Computed values

compound & space group & case & method & result \\
\hline
BeZnSeTe & R3m & +3% uniaxial strain along [0001] & MACE-MPA-0 (machine-learned potential) & energy relative to the unstrained cell 7.110 meV/atom; uniaxial stress, positive in tension 3.229 GPa \\
hexagonal YSeH & P$\bar{6}$m2 & uniaxial strain ε = +1.6% along [11$\bar{2}$0] & MACE-MPA-0+D3(BJ) (machine-learned potential) & energy relative to the unstrained cell 2.076 meV/atom; uniaxial stress, positive in tension 2.504 GPa \\
wurtzite aluminum nitride & P6$_3$mc & uniaxial strain ε = -3% along [1$\bar{1}$00] & MEAM (force field) & energy relative to the unstrained cell 4.384 meV/atom; uniaxial stress, positive in tension -3.786 GPa \\
rock-salt indium monotelluride & - & under biaxial strain of -3% in the (111) plane & CHGNet 0.3.0 (machine-learned potential) & energy relative to the unstrained cell 1.010 meV/atom; mean in-plane stress, positive in tension -0.244 GPa \\
zinc-blende indium(III) phosphide & F$\bar{4}$3m & uniaxial strain ε = +1.5% along [001] & CHGNet 0.3.0 (machine-learned potential) & energy relative to the unstrained cell 0.563 meV/atom; uniaxial stress, positive in tension 0.491 GPa \\
rock-salt scandium monosulfide & - & under biaxial strain of +3% in the (111) plane & PET-MAD-S 1.6 (machine-learned potential) & energy relative to the unstrained cell 15.49 meV/atom; mean in-plane stress, positive in tension 4.485 GPa \\
hexagonal boron nitride & P$\bar{6}$m2 & under biaxial strain of -1.5% in the (0001) plane & GFN1-xTB (tight binding) & energy relative to the unstrained cell 14.61 meV/atom; mean in-plane stress, positive in tension -17.47 GPa \\
B3N2As & I-4m2 & -3% uniaxial strain along [100], other dimensions held & PBEsol & energy relative to the unstrained cell 14.04 meV/atom; uniaxial stress, positive in tension -18.80 GPa \\
cubic aluminum arsenide & - & uniaxial ε_[111] = +2.25%, ε$_⊥$ = 0 & LAK & energy relative to the unstrained cell 5.569 meV/atom; uniaxial stress, positive in tension 3.336 GPa \\
tetragonal germania & - & under biaxial strain of +4.5% in the (100) plane & PET-OMAD-S (machine-learned potential) & energy relative to the unstrained cell 44.76 meV/atom; mean in-plane stress, positive in tension 16.37 GPa \\
antifluorite sodium telluride & - & uniaxial strain ε = +1.6% along [110] & PET-OMat-S (machine-learned potential) & energy relative to the unstrained cell 0.680 meV/atom; uniaxial stress, positive in tension 0.409 GPa \\
zinc-blende ZnSe & F-43m & +2% biaxial strain in the (001) plane & PBE & energy relative to the unstrained cell 4.012 meV/atom; mean in-plane stress, positive in tension 1.388 GPa \\
trigonal TiSiC$_2$ & P3m1 & uniaxial strain ε = +2% along [0001] & PBEsol & energy relative to the unstrained cell 1.734 meV/atom; uniaxial stress, positive in tension 2.580 GPa \\
GeSi3 & P-4m2 & +3.6% biaxial strain in the (110) plane, other dimensions held & PBEsol & energy relative to the unstrained cell 31.33 meV/atom; mean in-plane stress, positive in tension 6.275 GPa \\
B2 RuAl & Pm-3m & +1.6% biaxial strain in the (001) plane & SevenNet-0 (machine-learned potential) & energy relative to the unstrained cell 4.719 meV/atom; mean in-plane stress, positive in tension 3.394 GPa \\
L12 HfIr$_3$ & - & under biaxial strain of +1.2% in the (001) plane & PET-OMAD-S (machine-learned potential) & energy relative to the unstrained cell 5.529 meV/atom; mean in-plane stress, positive in tension 4.729 GPa \\